Computed values

RPBE//rev-vdW-DF2 predicts that SiHF on the mixed cobalt/silicon-terminated CoSi (100) surface (remark: the same calculation in rev-vdW-DF2 missed its lab check) has an energy of formation from HF(g), SiH4(g) and H2(g) of -1.34 eV.
HISS gives N on O's site in amorphous In-Ga-Zn oxide (In:Ga:Zn = 3:1:2) (at an O site originally bonded to In at 2.10 Å, In at 2.18 Å, In at 2.21 Å, In at 2.27 Å, Fermi level at the conduction band minimum, against ½N2 and ½O2) (remark: a learned potential made the glass; not checked against measurements, and a related check on crystals missed; one site in one model; includes a lasting rearrangement of the glass) a formation energy at charge +1 of 6.07 eV.
rev-vdW-DF2 predicts that N(CH3)2 adsorbed on Si-terminated ZrSi2(021) (axes c < a < b) (remark: this method missed its lab check) has an energy of formation from CH4(g), NH3(g) and H2(g) of 0.46 eV.
DFT-HSE06 gives the Cl-for-O substitution in amorphous In-Ga oxide with 1 In to every 1 Ga (site: O, original coordination: 3 Ga (1.85, 1.88, 2.04 Å), Fermi level: CBM, reference states: ½Cl2 and ½O2) (remark: a learned potential made the glass; not checked against measurements; one site in one model; the ion has left its site, so it's more like an interstitial near a neutral vacancy; includes a lasting rearrangement of the glass) a formation energy at charge -1 of 4.00 eV.
r2SCAN+rVV10//rev-vdW-DF2 gives Al(CH3CH(CH3)O) adsorbed on Al-terminated Al3Ti(110) (remark: the same calculation in rev-vdW-DF2 missed its lab check) a ΔE_f [Al(s), CH4(g), H2O(g), H2(g) reference] of 0.88 eV.
r2SCAN+rVV10//rev-vdW-DF2 gives Al(C2H5)3Cl on Al-terminated θ-CuAl2(001) (remark: the same calculation in rev-vdW-DF2 missed its lab check) a ΔE_f [Al(s), CH4(g), HCl(g), H2(g) reference] of 2.00 eV.
DFT-r2SCAN predicts that interstitial C near the interface of SiO2 on the polar faces of 4H-SiC (0.6 Å into the amorphous SiO2 from interface 2, the C face, (000-1), of 4H-SiC against SiO2, bonded to 1 C + 2 O at charge +2, bonded to 1 C + 1 H + 1 O + 1 Si at charge -2, Fermi level at the VBM of 4H-SiC, against graphite) (remark: one site in one model; includes a wider rearrangement of the stack; not checked against measurements) has a formation energy of the defect with charge q = +1 of 1.85 eV, a formation energy of the defect with charge q = 0 of 1.83 eV and a formation energy of the defect with charge q = -1 of 4.90 eV.
rev-vdW-DF2 predicts that CH2CHCHCH2O adsorbed on the Ir(211) surface (remark: this method missed its lab check) has an energy of formation from CH4(g), H2O(g) and H2(g) of 1.99 eV.
optB88-vdW//rev-vdW-DF2 gives Ta(CH3)2Cl2 on N-terminated ε-TaN(10-11) (remark: the same calculation in rev-vdW-DF2 missed its lab check; some starts fell apart, so it may be short-lived) a ΔE_f [Ta(s), CH4(g), HCl(g), H2(g) reference] of -3.62 eV.
DFT-HSE06 predicts that N vacancy close to the Al0.25Ga0.75N(0001)/Al2O3 interface (6.1 Å into the Al0.25Ga0.75N from interface 2, the N face, (000-1), of Al0.25Ga0.75N against Al2O3, at a site bonded to 1 Al + 3 Ga, Fermi level at the VBM of Al0.25Ga0.75N, against N2 molecules) (remark: one site in one model; not checked against measurements) has a formation energy of the defect with charge q = +3 of 0.14 eV, a formation energy of the defect with charge q = +2 of 0.74 eV, a formation energy of the defect with charge q = +1 of 1.28 eV, a formation energy of the defect with charge q = 0 of 4.61 eV and a formation energy of the defect with charge q = -1 of 8.14 eV.
HSE06 (relaxed in HSE06) gives O at an interstitial site in amorphous In-Ga-Zn oxide (In:Ga:Zn = 1:3:6 at. ratio) (at a site where it rests at charge 0 as a peroxide ion, with O bonded to Ga at 2.25 Å, In at 2.27 Å, and O bonded to Ga at 1.92 Å, Zn at 2.03 Å, Zn at 2.27 Å, Fermi level at the conduction band minimum, against ½O2) (remark: a learned potential made the glass; not checked against measurements, and a related check on crystals missed; one site in one model) a formation energy at charge 0 of 0.82 eV, a formation energy at charge -1 of 0.16 eV and a formation energy at charge -2 of -1.07 eV.
r2SCAN+rVV10//rev-vdW-DF2 gives Mo(CH3C(CH2)(CH3)N)((CH3)3CN) adsorbed on Mo(110) (remark: the same calculation in rev-vdW-DF2 missed its lab check; a ligand is bound by another atom than usual) a ΔE_f [Mo(s), CH4(g), NH3(g), H2(g) reference] of 3.38 eV.
RPBE//rev-vdW-DF2 predicts that W(cyclo[CCHCHCHCHCH])(C6H6) adsorbed on Si-terminated tetragonal WSi2(112) (remark: the same calculation in rev-vdW-DF2 missed its lab check) has a reaction energy of formation from solid tungsten, gaseous CH4 and gaseous H2 of 15.55 eV.
DFT-HSE06 predicts that a substitutional fluorine impurity (F_O) in low-density (5.53 g cm⁻³) amorphous InGaZnO4 (n-type limit (E_F at the CBM), chemical potentials set by ½F2 and ½O2, original first shell of the O site: Ga at 1.90 Å, In at 2.25, 2.25 and 2.32 Å) (remark: a learned potential made the glass; not checked against measurements; one site in one model) has a formation energy at charge +1 of -1.14 eV.
RPBE//rev-vdW-DF2 gives CCHC adsorbed on the Ru(10-11) surface (remark: the same calculation in rev-vdW-DF2 missed its lab check) a formation energy w.r.t. CH4(g) + H2(g) of 3.91 eV.
optB88-vdW//rev-vdW-DF2 predicts that CHCHCHC adsorbed on the Rh(111) surface (remark: the same calculation in rev-vdW-DF2 missed its lab check) has a formation energy w.r.t. CH4(g) + H2(g) of 3.88 eV.